Within DFT (r2SCAN), As₂HgO₇Sr (space group P1̄) is found to have an electrons per atom (filled shells, O 2p) of 5.0 and a band centre from the valence band top (filled shells, O 2p) of -2.62 eV. Within DFT (r2SCAN), Zr2VS4 (space group C2/m) is found to have an electrons per atom (filled shells, Zr 4d) of 2.9, an electrons per atom (filled shells, V 3d) of 3.8, a band centre from the Fermi level (filled shells, V 3d) of -2.17 eV, an electrons per atom (filled shells, S 3p) of 4.6 and a band centre from the Fermi level (filled shells, S 3p) of -4.57 eV.